Computed values

Compound	Space group	System	Method	Remark	Result
α-cristobalite SiO2(101) with a single-silanol density of 4.9 nm⁻²	-	reaction O-SnMe3* + H2O → O-SnMe2(OH)* + CH4 (co-reactant's ligand exchange; following O-H* + SnMe4 → O-SnMe3* + CH4; the grafted Sn is bonded to one O of the surface), 1.63 nm² cell	transition-state theory on r2SCAN+rVV10	this method missed its lab check on barriers	log10 k for the surface reaction of the adsorbed reactant (k in s⁻¹, 300 °C) 0.7; log10 k for the surface reaction of the adsorbed reactant (k in s⁻¹, 400 °C) 2.6
hexagonal La2O3	P-3m1	Sn on La's site, net spin 0 μB at charge +1 and 1 μB at charge 0, in a metastable form at charge 0	HISS	one charge is never the lowest (negative U); the host also self-traps holes; such values missed their lab check	vertical emission energy for radiative capture of a hole by the defect in charge state 0 1.71 eV
2H-MoTe2	P63/mmc	Ce on Mo's site, with the pure elements as reservoirs	hybrid DFT (HSE06)	a hybrid suits this metal reservoir poorly; not checked against measurements	E_form at the VBM (q = 0) -0.86 eV; E_form at the VBM (q = -1) -0.58 eV; E_form at the VBM (q = -2) 0.05 eV
protolysis reaction TiI4(g) + CH3C(O)OH(g) → Ti(CH3C(O)O)I3(g) + HI(g)	-	-	transition-state theory with Eckart tunneling on ωB97M-V//ωB97X-D3(BJ)	this method missed its lab check on rates	log10 of the reaction efficiency k/k_coll at 100 °C in the high-pressure limit -7.3; log10 of the reaction efficiency k/k_coll at 200 °C in the high-pressure limit -6.8; log10 of the reaction efficiency k/k_coll at 300 °C in the high-pressure limit -6.5; log10 of the reaction efficiency k/k_coll at 400 °C in the high-pressure limit -6.2
MoSi2	I4/mmm	Mg at the Mo position, rich limits set by the pure elements or spontaneous vacancies, ignoring other compounds	RPBE on r2SCAN geometries	not checked against measurements; may not be converged with the cell's size	heat of solution of bulk magnesium at the Mo-rich limit 3.28 eV; heat of solution of bulk magnesium at the Si-rich limit 1.90 eV
beta-Ga2O3	-	Sr at the Ga position, charge +1, spin 1, on the Ga site with 6 O at a mean 2.00 Å, about Cs symmetry, nucleus: Ga with 6 O at 1.92 to 2.07 Å, 3.24 Å from the atom with the most spin, mean of 2 alike	r2SCAN on HSE06 geometries	a lower, rearranged state exists	nuclear quadrupole coupling constant (NQCC) of gallium-69 9.31 MHz; ∫(ρ↑ − ρ↓) dV over the atom's Voronoi cell -0.004 electrons
fluorinated bixbyite In2O3(111) (3.4 bridging F nm⁻²)	-	recoil ejection of O from the surface, kick 50° from the outward normal at a random open azimuth to the O atom, which has 3 O-In bonds to the surface and lies 0.63 Å below the highest atom, 1.78 nm² cell at 0 K	r2SCAN molecular dynamics	not checked against measurements; it probably has to squeeze past another atom; from the kinematics of one elastic head-on hit from behind, so not a sputtering threshold	lowest helium ion kinetic energy that can impart the threshold recoil 11.4 eV; lowest neon ion kinetic energy that can impart the threshold recoil 7.37 eV; lowest argon ion kinetic energy that can impart the threshold recoil 8.90 eV; lowest krypton ion kinetic energy that can impart the threshold recoil 13.5 eV; lowest xenon ion kinetic energy that can impart the threshold recoil 18.8 eV; electron beam energy at the knock-on threshold 50.5 keV
bare Cu(111)	-	C atom (in C2H5N; bonded to 3 H and N) of the adsorbed product of the step NMe2* → MeN=CH2* + H* (earlier: NMe2 is adsorbed alone), coverage 1.14 per nm²	r2SCAN ΔSCF on r2SCAN+rVV10 geometries	not checked against measurements; the product may have lower forms	core-level C 1s binding-energy shift (relative to C bonded to 3 H and N in gaseous HNMe2, after adding the adsorbate-free surface's work function) -0.57 eV; initial-state part of the C 1s shift (relative to C bonded to 3 H and N in gaseous HNMe2, after adding the adsorbate-free surface's work function) 1.84 eV; final-state (screening) part of the C 1s shift (relative to C bonded to 3 H and N in gaseous HNMe2, after adding the adsorbate-free surface's work function) -2.41 eV
surface reaction CH2C(O)CHC(CH2)O_ads → CH2C(O)CHC(CH)O_ads + H_ads on RuAl(110), Al/Ru termination	-	-	r2SCAN+rVV10//rev-vdW-DF2	not checked against measurements; the slab's lower magnetic state isn't used	ΔE_rxn (species adsorbed separately) -0.35 eV
gas-phase ligand exchange SiH2I2 + Al(N(CH3)2)3 → SiH2IN(CH3)2 + Al(N(CH3)2)2I	-	-	transition-state theory with Eckart tunneling on PW6B95-D3(BJ)//ωB97X-D3(BJ)	not checked against measurements; overstated, as the saddle lies below the reactants	base-10 logarithm of the limiting high-pressure rate constant k∞ in cm³ molecule⁻¹ s⁻¹ at 100 °C -14.1; base-10 logarithm of the limiting high-pressure rate constant k∞ in cm³ molecule⁻¹ s⁻¹ at 200 °C -14.4; base-10 logarithm of the limiting high-pressure rate constant k∞ in cm³ molecule⁻¹ s⁻¹ at 300 °C -14.6; base-10 logarithm of the limiting high-pressure rate constant k∞ in cm³ molecule⁻¹ s⁻¹ at 400 °C -14.8
amorphous In-Zn-O with In:Zn = 5:1	-	O atom (of a hydroxyl; neighbours In at 2.22 Å (which has 5 O), In at 2.26 Å (5 O), In at 2.27 Å (6 O); H at 1.002 Å; 1.0 Å from the defect) at interstitial H (charge +1; as a hydroxyl; nearest metals In at 2.5 Å, In at 2.6 Å, In at 2.7 Å, In at 2.8 Å and Zn at 2.9 Å)	DFT (r2SCAN)	not checked against measurements; a learned potential made the glass; without the cell's charged background, about 0.2 eV higher per unit of positive charge; with the core hole its sign may differ	initial-state chemical shift of the O 1s binding energy from its mean in the defect-free film 0.72 eV; O 1s BE shift (initial state only, same atom, defective minus pristine) 0.73 eV
2H-AlN	-	Ni at the Al position, charge +1, spin 1, about C3v symmetry, nucleus: N with 4 Al at 1.88 to 1.90 Å, 4.78 Å from the atom with the most spin, mean of 6 alike	hybrid DFT (HSE06)	may be spin-contaminated	isotropic ¹⁴N hfcc 0.68 MHz; axial part b of the ¹⁴N hyperfine interaction (A∥ = a_iso + 2b) 0.36 MHz; ¹⁴N nuclear quadrupole coupling constant 0.07 MHz; ∫(ρ↑ − ρ↓) dV over the atom's Voronoi cell 0.011 electrons; integrated s spin density inside the atomic PAW sphere 0.001 electrons; p-orbital spin population in the atom's PAW sphere 0.008 electrons
SiO2-covered Si(110)	-	Si atom (bonded to 1 O at 1.66 Å and 3 Si at 2.35 to 2.39 Å; 5.2 Å from the defect's centre; 1.0 Å into the Si from the interface) at interstitial H (charge -1; 1.3 Å into the amorphous SiO2 from the interface) in a stack	HSE06 ΔSCF	atoms' shifts narrowly missed their lab check; one small model of the interface; the frozen core made Si's shifts 12% too large in test molecules	Si 2p binding energy minus its mean over interior atoms of the silicon without the defect 0.58 eV
2H-WS2	P63/mmc	Mo on W's site next to interstitial H, 2H polytype, at the measured lattice, charge -1, Cs symmetry, local vibrational mode: the 2nd highest of 4, a bend or wag of H across its bond to S	DFT-PBEsol	-	harmonic wavenumber ν̃ 756 1/cm
bond scission in Mo(NH)(CO)4* to give Mo(NH)(CO)3* and CO* on a β-Mo2N(001) slab terminated by Mo and N atoms	-	-	rev-vdW-DF2	this method missed its lab check; an earlier saddle may be higher	transition-state energy relative to the adsorbed reactant 0.10 eV
bilayer of GaSe-type In2SeTe (Se-In-In-Te from the bottom) in AbbA CbbC stacking	-	sites lettered from the bottom, anions in capitals	rev-vdW-DF2	not checked against measurements	computed energy gap 0.68 eV